We ran HSE06 on a near-interfacial C DB (three back bonds to Si) with added F in a stack of SiO2 on (11-20)-face 4H-SiC (0.9 Å into the 4H-SiC from interface 2) (remark: one site in one model; the site was built around H, so may be tight; a lower structure may be missing; not checked against measurements) and found that its binding energy (bound if positive) versus interstitial F at a depth of 5.7 Å in 4H-SiC, Fermi energy at the VBM of 4H-SiC is 3.12 eV and its F trapping energy relative to the F interstitial 5.7 Å into 4H-SiC (positive = bound), E_F at the gap center of 4H-SiC is 3.44 eV.